Simulation summary

crystal, symmetry, case, theory, volume per atom [A^3/atom]
WNbAlN3, P-62m, -, DFT (PBE), 10.9
WMoO6, Fm-3m, +1% biaxial strain in the (001) plane, PW91, 14.3
rhombohedral InGaZnO4, #160, (0001) plane strained biaxially by +1.5%, r2SCAN meta-GGA, 11.8
hexagonal Al2NP, #187, -, DFT-LDA, 15.8